First-principles data

Within DFT (r2SCAN), K₃Np₂O₇ (potassium neptunium oxide) (C2, no. 5) is found to have a V/N of 16.8 Å³ per atom. Within DFT (r2SCAN), the Hf-Cu-Au compound Hf₂CuAu₃ (P4mm, no. 99) is found to have a magnetic moment per atom of 0.00 μB/atom. Antisite Zr on the La sublattice in lanthanum zirconate (La₂Zr₂O₇) (C2/m, no. 12) was studied in r2SCAN with HSE06 band edges (remark: further charges may be stable), where its lower bound on the HR factor for hole capture at charge 0 equals 15.2. Ba₃SrFe₂O₉ (barium strontium iron oxide) (P3̄m1, no. 164) was studied in r2SCAN+SOC, where its Fe orbital moment for magnetization along the c axis equals 0.005 μ_B and its m_orb(Fe) for M ∥ a equals 0.007 μ_B. HfTe5 (Cmcm) was studied in HSE06+SOC, where its intrinsic thermopower at 300 K equals -88 μV K⁻¹. P-type carriers in double perovskite Ca₂InSbO₆ was studied in HSE06+SOC (remark: The holes are so heavy that they may hop rather than move in bands, which the calculation assumes), where its thermopower at 300 K for a doping level of 1e+18 cm⁻³ equals 749 μV K⁻¹, its thermopower at 300 K for a doping level of 1e+19 cm⁻³ equals 550 μV K⁻¹, its thermopower at 300 K for a doping level of 1e+20 cm⁻³ equals 354 μV K⁻¹ and its thermopower at 300 K for a doping level of 1e+21 cm⁻³ equals 175 μV K⁻¹. Within DFT (r2SCAN), Pt2Sn (I4/mmm) is found to have an electric field gradient Vzz at Pt of 24.4 ×10²¹ V/m² and an EFG asymmetry parameter η at the Pt site of 0.00. K₂Li₂NpS₄ (potassium lithium neptunium sulfide) (C2/m, no. 12) was studied in DFT (r2SCAN), where its depth of the other spin channel's band edge below the valence band maximum equals 0.65 eV and its spin splitting between the conduction band edges equals 0.75 eV.